Crystal  Symmetry  Case  Functional  Remark  e-ph resistivity at 300 K (I ∥ ab) [uOhm cm]  Phonon-limited resistivity along the c axis at 300 K [uOhm cm]  λ<sub>ep</sub>  Electronic mean free path at T = 300 K [nm]
intermetallic Ti<sub>3</sub>MoRh<sub>2</sub>  P4/mmm, No. 123  fixed Ti<sub>3</sub>MoCu<sub>2</sub> cell  r²SCAN  -  19.84  33.70  0.423  6.101
intermetallic PtNi<sub>2</sub>Al<sub>3</sub>  P4/mmm, No. 123  -  PBEsol  -  10.74  13.38  0.560  11.91
intermetallic MgHfZn  I4mm, No. 107  -  r²SCAN  -  16.72  55.69  0.353  6.534
Ta<sub>2</sub>SiC  P6<sub>3</sub>/mmc, No. 194  fixed Ta<sub>2</sub>GaC cell  PBEsol  -  17.26  30.41  0.700  4.974
IrLaAsO  P4/nmm, No. 129  -  r²SCAN  -  41.60  1031  0.499  4.176
copper oxide (CuO)  P4<sub>2</sub>/mmc, No. 131  -  r²SCAN  -  47.77  23.99  0.464  3.506
NbNi6Al  P-6m2  -  r²SCAN  doubtful  52.57  32.58  0.139  13.74
intermetallic SrCu  R-3m, No. 166  -  r²SCAN  -  10.98  11.25  0.157  18.42
intermetallic Rh<sub>3</sub>Al<sub>5</sub>  P-6m2, No. 187  -  r²SCAN  -  14.76  9.382  0.339  10.65
intermetallic IrRu<sub>3</sub>  P6<sub>3</sub>/mmc, No. 194  -  r²SCAN  -  8.073  6.303  0.434  7.838
intermetallic NbAuIn<sub>2</sub>  P4/mmm, No. 123  fixed NbCuIn<sub>2</sub> cell  PBEsol  -  10.36  9.239  0.156  22.13
intermetallic Y<sub>2</sub>ZnAl<sub>3</sub>  P3m1, No. 156  -  r²SCAN  -  36.75  116.6  0.650  5.167